Calculated properties

HSE12s predicts that orthorhombic TaVB4 (#51) has a calculated band gap Eg of 0.00 eV.
GGA-PBEsol gives rhombohedral RuPt2AgAu4 (#166) a cell volume per atom of 16.1 Å3/atom.
r²SCAN gives orthorhombic PbSi5 (#42) (2 GPa) a cell volume per atom of 23.5 Å3/atom.
LAK gives rhombohedral Ru2PtAl4 (#166) an E_f of -0.68 eV/atom.
r²SCAN predicts that tetragonal Rh3Pt5 (#119) has an E_f of -0.02 eV/atom.
GGA-PBEsol gives monoclinic Fe3Co4Pd (#6) (under biaxial strain of +1.5% in the (001) plane) a cell volume per atom of 11.5 Å3/atom.
M06 predicts that monoclinic Ca2SiO4 (#11) has a calculated min. direct gap of 7.109 eV.
PET-OMAD-S (machine-learned potential) predicts that cubic ordered TiRhAs0.25P0.75 (#215) has an E_f of -0.98 eV/atom.
MS-B86bl gives cubic MnCoZn6 (#225) a density of states N(E) averaged over approximately EF ± 0.2 eV of 0.403 states/eV per atom, a spin polarization near EF of -8.20 % and a maximum spin magnetic moment on a single atom of 2.607 μB.
r²SCAN gives orthorhombic ScCoC2 (#38) an E_f of -0.43 eV/atom.
GGA-PBEsol predicts that Nb15V (Cmmm) has a cell volume per atom of 17.2 Å3/atom.
r²SCAN predicts that orthorhombic BaPdS2 (#63) (under biaxial strain of -2% in the (001) plane) has an E_strain of 7.574 meV/atom and an average of the two in-plane principal stresses (tension taken as positive) of -2.333 GPa.
HSE06+D3(BJ) predicts that Hf3NbSe8 (P-6m2) (remark: doubtful: it includes the strain energy of another functional's geometry) has an E_f of -1.23 eV/atom.
r²SCAN gives Ag4Zn2TiGeTe8 (C2) an average of the 4 shortest interatomic distances from the Te site of 2.713 Å.
r2SCAN+D3(BJ) gives triclinic C26H10F2N4S2 (#2) (2 GPa) (remark: doubtful: the cell isn't fully relaxed) a harmonic mean of the directional hole effective masses of 1.415 m0.
HSE12s gives trigonal Hf2SnS4Te2 (#156) a calculated band gap Eg of 0.00 eV.